compound  space group  system  theory  remark  result
Pd$_2$Pt$_2$SiGe$_3$  Pm  -  LAK  doubtful: it includes the strain energy of another functional's geometry  formation enthalpy -0.36 eV atom⁻¹
ScGaAl$_2$O$_6$  R3  germanium substituting for gallium, sublattice concentration 1/4  DFT-PBEsol  -  energy of substitution 2.44 eV
B27 TiSi  -  -  RPBE  -  mean density of states in a window of roughly ±0.4 eV centred on E$_F$ 0.423 states/eV per atom
PtNiSi2  Pmc21  (010) surface, 5.8 Å film  DFT-PBEsol  -  mean NN distance 2.301 angstrom; film thickness (nucleus to nucleus) 4.517 angstrom; smallest interatomic separation 2.276 angstrom
Y$_2$ScInN$_4$  Cm  -  DFT-PBE  -  average volume per atom 13.6 Å³ per atom
Al3GaC2O2  Pm  -  revPBE+D3  doubtful: it includes the strain energy of another functional's geometry  formation enthalpy -0.89 eV atom⁻¹
Ta$_2$Nb$_2$P$_3$N  C2  -  DFT-PBEsol  -  a-axis length 4.555 angstrom; lattice parameter b 11.10 angstrom; c 4.548 angstrom; β (conventional cell) 91.34 °
Ba$_4$SO$_3$  Pm$\bar{3}$m  -  r2SCAN+D3(BJ)  doubtful: it includes the strain energy of another functional's geometry  enthalpy of mixing ΔH$_{mix}$ from the Fm$\bar{3}$m end members BaO and BaS 202.3 meV per atom
Bi2FeAlO6  R3  neutral Fe vacancy, 40-atom cell  DFT-PBE  not the ground state  calculated largest spacing between adjacent energy levels near the Fermi level 0.240 eV; calculated energy of the lowest unoccupied state relative to the highest occupied state 0.240 eV
In$_3$As$_2$Sb(11$\bar{2}$0) surface  P3m1  8.8 Å thick film  DFT (LDA)  -  CBM depth below vacuum 4.08 eV
Mg$_2$SSe(11$\bar{2}$0) surface  R3m  18.2 Å thick film  PW91  -  calculated smallest direct gap 2.973 eV
delafossite AgRhO2  R-3m  -  MACE-MPA-0 (machine-learned potential)  -  formation enthalpy -0.67 eV atom⁻¹
MgIn  P4/mmm  (110) surface, 11.6 Å film  PW91  -  mean density of states in a window of roughly ±0.2 eV centred on E$_F$ 0.493 states/eV per atom
Ge$_3$H  -  isolated sheet  WC  -  ionization potential (IP) 4.47 eV
Mo$_2$S$_3$Te  Cm  isolated sheet, 1 layer thick  HSE06@PBE  -  calculated band gap E$_g$ 2.00 eV
Hg$_5$Se$_2$Te$_3$(11$\bar{2}$0) surface  R3m  9.2 Å thick film  DFT-PBE  -  mean NN distance 2.707 angstrom; film thickness (nucleus to nucleus) 7.733 angstrom; smallest interatomic separation 2.626 angstrom